{"formula": "(100)-oriented orthorhombic Ca3Cu4Si4 surface", "sg": "Immm", "case": "Ca3Cu4Si4 termination above Ca3Cu4Si4", "xc": "r²SCAN", "tensile surface stress averaged over directions [N/m]": 0.5}
{"formula": "(001)-oriented tetragonal La2RhAl4Ge2 surface", "sg": "I4/mmm", "case": "La termination above Ge", "xc": "r²SCAN", "tensile surface stress averaged over directions [N/m]": 0.0}
{"formula": "(100)-oriented orthorhombic Y2AlGe3 surface", "sg": "Pnma", "case": "half a plane of Y termination above half a plane of Ge, half a plane of Y and Ge", "xc": "r²SCAN", "tensile surface stress averaged over directions [N/m]": 0.1}
{"formula": "(110)-oriented CsCl-type ZrPt surface", "case": "ZrPt termination above ZrPt", "xc": "r²SCAN", "tensile surface stress averaged over directions [N/m]": 4.5}
{"formula": "(100)-oriented orthorhombic BaRhIn2 surface", "sg": "Cmcm", "case": "BaRhIn2 termination above BaRhIn2", "xc": "r²SCAN", "tensile surface stress averaged over directions [N/m]": 0.6}
{"formula": "(101)-oriented orthorhombic Sr2Pt2Cd surface", "sg": "Immm", "case": "half a plane of Cd termination above Sr", "xc": "r²SCAN", "tensile surface stress averaged over directions [N/m]": 1.4}
{"formula": "(100)-oriented orthorhombic Y6MgIn5 surface", "sg": "Cmmm", "case": "Y6MgIn5 termination above Y6MgIn5", "xc": "r²SCAN", "tensile surface stress averaged over directions [N/m]": 1.2}
{"formula": "(001)-oriented orthorhombic CePt surface", "sg": "Cmcm", "case": "CePt termination above CePt", "xc": "r²SCAN", "tensile surface stress averaged over directions [N/m]": 1.3}
{"formula": "(101)-oriented tetragonal CaAu2Si2 surface", "sg": "I4/mmm", "case": "half a plane of Ca termination above Au", "xc": "r²SCAN", "tensile surface stress averaged over directions [N/m]": 0.8}
{"formula": "(111)-oriented cubic americium antimonide surface", "sg": "Fm-3m", "case": "half a plane of Sb termination above Am", "xc": "r²SCAN+rVV10", "tensile surface stress averaged over directions [N/m]": -0.2}
{"formula": "Mg2Pd4Ga3", "sg": "C2/m", "case": "(113) surface, ending in Mg2Pd4Ga3 over Mg2Pd4Ga3", "xc": "r²SCAN", "tensile surface stress averaged over directions [N/m]": 2.0}
{"formula": "(001)-oriented triclinic La2W2O9 surface", "case": "O termination above O and O", "xc": "r²SCAN", "tensile surface stress averaged over directions [N/m]": 1.1}
{"formula": "(100)-oriented cubic Mg2RhPt surface", "sg": "Fm-3m", "case": "half a plane of RhPt termination above 2 Mg", "xc": "r²SCAN", "tensile surface stress averaged over directions [N/m]": 0.5}
{"formula": "(201)-oriented tetragonal Zr3Ga2 surface", "sg": "P4/mbm", "case": "Ga termination above Zr", "xc": "r²SCAN", "tensile surface stress averaged over directions [N/m]": 1.4}
{"formula": "CaCu5-type YCu5", "sg": "P6/mmm", "case": "(10-11) surface, ending in half a plane of Cu over Cu and YCu2", "xc": "r²SCAN", "tensile surface stress averaged over directions [N/m]": 0.7}
{"formula": "(001)-oriented tetragonal ScRh2Si2 surface", "sg": "I4/mmm", "case": "half a plane of Sc termination above Si", "xc": "r²SCAN", "tensile surface stress averaged over directions [N/m]": 0.2}